[r²SCAN+rVV10] C₁₇H₁₅N₃OS (P-1): electron effective mass m* = 7.00 m_e
[r²SCAN+rVV10] Ba₂YAlS₅ (Cmc2₁): electron effective mass m* = 0.50 m_e
[r2SCAN] Y(SeO₃)Cl (Pnma): electron effective mass m* = 3.90 m_e
[r2SCAN] MgSc₂SnO₆ (R3): electron effective mass m* = 0.61 m_e
[r²SCAN+rVV10] RbBaPSe₄ (P2₁/m): electron effective mass m* = 0.83 m_e
[r²SCAN+rVV10] C8H7N3O3S (P-1): electron effective mass m* = 6.20 m_e
[r²SCAN+rVV10] SeS2 (P1): electron effective mass m* = 0.74 m_e
[r²SCAN+U+rVV10] CsSrMnBr₅ (C2/c): electron effective mass m* = 0.39 m_e
[r²SCAN+rVV10] OsBr₃Cl (Cc): electron effective mass m* = 8.40 m_e
[r²SCAN+rVV10] TlHoGeBr6 (P312): electron effective mass m* = 1.20 m_e
[r2SCAN] Na3Zn2SbO6 (C2/m): electron effective mass m* = 0.35 m_e
[r2SCAN] GaVO₄ (gallium vanadate) (Cmcm): electron effective mass m* = 4.80 m_e
[r²SCAN+rVV10] C₁₅H₁₃Br₂MnN₃ (P-1): electron effective mass m* = 17.00 m_e
[r²SCAN+rVV10] PdAsS (Pbcn): electron effective mass m* = 1.80 m_e
[r²SCAN+rVV10] BiSb₇Te₁₂ (C2/m): electron effective mass m* = 0.17 m_e
[r2SCAN] Ag₃Rh₂NpS₆ (C2/m): electron effective mass m* = 0.70 m_e
[r²SCAN+rVV10] CsTaS₃ (P6₃mc): electron effective mass m* = 1.60 m_e
[r²SCAN+U] CuV₆O₁₅ (P1): electron effective mass m* = 5.30 m_e
[r2SCAN] Y(BH₄)₃ (yttrium(III) borohydride) (Fm-3c): electron effective mass m* = 0.76 m_e
[r²SCAN+rVV10] C₁₄H₁₃NO₄S (P2₁): electron effective mass m* = 3.30 m_e
[r2SCAN] BaSb2O6 (Fddd): electron effective mass m* = 0.44 m_e
[r²SCAN+rVV10] WMoSe3S (P3m1): electron effective mass m* = 0.43 m_e
[r²SCAN+rVV10] Cs6CdS4 (P63mc): electron effective mass m* = 0.47 m_e
[r²SCAN+rVV10] AgPSe₃ (C2/m): electron effective mass m* = 0.76 m_e
[r2SCAN] CsNdP4O12 (P21): electron effective mass m* = 0.57 m_e
[r²SCAN+rVV10] C₁₀H₁₄ClN₅O₄ (P2₁/m): electron effective mass m* = 12.00 m_e
[r2SCAN] Eu2HoTaO6 (P21/c): electron effective mass m* = 1.10 m_e
[r²SCAN+U+rVV10] PbCdMnCl6 (P-31c): electron effective mass m* = 1.10 m_e
[r2SCAN] CuMg₂WO₆ (P2₁/c): electron effective mass m* = 4.40 m_e
[r2SCAN] NaCu₃TiSe₄ (P-43m): electron effective mass m* = 1.70 m_e
[r2SCAN] Ca₂LaTaO₆ (Pc): electron effective mass m* = 1.80 m_e
[r²SCAN+U+rVV10] Sr3VBr8 (C222): electron effective mass m* = 3.30 m_e